Computed values

- fluorite-type silica [Fm-3m]: non-SCC DFTB (tight binding) relative energy E_rel (reference: P41212 structure) 1594 meV/atom
- ordered In1.5Ga1.5N2As [P3m1], -0.5% biaxial strain in the (10-10) plane: DFT (PBE) atomic volume 18 A^3/atom
- Sc3CoBC3 [Cm], -0.75% uniaxial strain along [100]: DFT (PBE) atomic volume 12 A^3/atom
- ordered Sn0.25Si0.75O2 [C2]: DFT (PBEsol) unit-cell parameter a 7.217 Å, length of lattice vector b 7.179 Å, lattice constant c 7.237 Å, density 2.931 g/cm³, mean nearest-neighbour (NN) spacing 1.651 Å, lattice angle β of the conventional cell 90.40 degrees
- ordered MgS0.75Te0.25 [Pm], +0.75% uniaxial strain along [010]: PET-MAD-S 1.6 (machine-learned potential) ΔE vs. the undeformed cell 0.240 meV/atom, σ (uniaxial, tension positive) 0.387 GPa
- GaAl5P6 [Cm], +3% biaxial strain in the (100) plane: PET-MAD-S 1.6 (machine-learned potential) ΔE vs. the undeformed cell 13.64 meV/atom, mean biaxial stress (tension positive) 3.442 GPa
- ordered In1.5Al0.5O3 [R3], -2.4% biaxial strain in the (0001) plane: HSE06@PBE calculated direct gap Eg,dir 3.610 eV
- β-SrSi2 [I41/amd], -1.2% uniaxial strain along [001]: DFT (PBEsol) DOS within ~0.2 eV of EF 0.287 states/eV per atom, ΔE vs. the undeformed cell 1.401 meV/atom, σ (uniaxial, tension positive) -1.722 GPa
- lanthanum copper vanadium oxide (La2CuVO6) [P4/mmm]: MS2 DOS within ~0.2 eV of EF 0.288 states/eV per atom, spin polarization near the Fermi level 68.55 %, largest local magnetic moment (spin contribution) 1.036 μ_B
- 33R-silicon carbide, +1.6% uniaxial strain along [0001]: PET-OMAD-S+D3(BJ) (machine-learned potential) ΔE vs. the undeformed cell 4.238 meV/atom, σ (uniaxial, tension positive) 8.190 GPa
- LuSbAs [C2], -1.5% uniaxial strain along [010]: DFT (PBEsol) atomic volume 23 A^3/atom
- titanium tin sulfide (Ti3SnS8), nanosheet: DFT (PBE) ΔEf -1.0 eV per atom